Computed values

## potassium magnesium antimonide (KMg4Sb3) (P4/mmm), Ag_Mg center, 1-in-16 replacement
HLE17 results
remark: doubtful
net spin moment of the cell: 0.241 μB
largest spin moment on one atom: 0.055 μB